Task: estimate the HSE06 result for the (1 1 0) facet of Zn<sub>2</sub>ZrMg (space group Fm-3m) (16.1 Å thick film).
Answer: work function 4.3 eV

Q: What does SG4 give for a slab model of the (100) surface of Sn<sub>3</sub>PdBa (thickness ≈ 10 Å, Pt substituted for the outermost Pd)?
A: The work function is 3.7 eV.

Q: What does r2SCAN+rVV10 give for the (1 1 0) facet of AuNiPd<sub>2</sub> (space group P4/mmm) (7.9 Å thick film)?
A: The work function is 5.1 eV.

Task: estimate the r2SCAN+SOC result for the (1 1 0) facet of Zn<sub>5</sub>Pd<sub>4</sub>Hf (space group P4/mmm) (8.7 Å thick film).
Answer: work function 4.5 eV

Q: What does HSE12s give for a slab model of the (11-20) surface of ZnCuPt<sub>2</sub>Sc<sub>4</sub> (t<sub>film</sub> ≈ 9 Å, surface ∥ parent {110}_cubic, outermost Cu → Fe)?
A: The work function is 3.6 eV.

Q: What does LDA give for the (100) surface of ZrCuGeAs (space group P4/nmm) (9.2 Å film)?
A: The work function is 4.7 eV.

Q: What does HSEsol give for Hf2CoAu(0 1 0) surface (space group P2_1/m, No. 11) (8.3 Å thick layer)?
A: The work function is 4.0 eV.

Task: estimate the LDA result for a neutral tellurium antisite on the selenium site in a sheet of ordered WSe<sub>0.5</sub>Te<sub>1.5</sub> (36 atoms per supercell) (remark: doubtful).
Answer: work function 4.7 eV

Q: What does PBEsol give for the (110) surface of Nb5C2 (space group C2/c) (10.0 Å film)?
A: The work function is 4.0 eV.

Task: estimate the HSE06 result for the (1 1 0) facet of Rh<sub>5</sub>Zr<sub>4</sub>Mg (space group P4/mmm) (9.2 Å thick film).
Answer: work function 4.0 eV

Task: estimate the PBEsol result for the (1 0 0) facet of AlPt<sub>2</sub>Sc<sub>3</sub> (space group Immm) (5.3 Å thick film).
Answer: work function 3.6 eV

Task: estimate the optB86b-vdW result for the (001) surface of Sc3SiSe (space group P21/m) (15.1 Å film).
Answer: work function 3.4 eV

Q: What does PBEsol give for the (1 0 0) facet of Zr<sub>3</sub>MgN<sub>4</sub> (space group I4/mmm) (11.3 Å thick film)?
A: The work function is 2.4 eV.

Q: What does PBEsol give for a slab model of the (110) surface of GaFeV (thickness: approx. 10 Å)?
A: The work function is 4.7 eV.

Task: estimate the HSE06 result for a slab model of the (100) surface of Zn<sub>4</sub>PdPt (thickness ≈ 8 Å, indices referred to the ordered cell, Ag substituted for the outermost Zn).
Answer: work function 4.2 eV

Task: estimate the r2SCAN result for the (1 0 0) facet of MoV<sub>3</sub> (space group Immm) (9.0 Å thick film).
Answer: work function 3.9 eV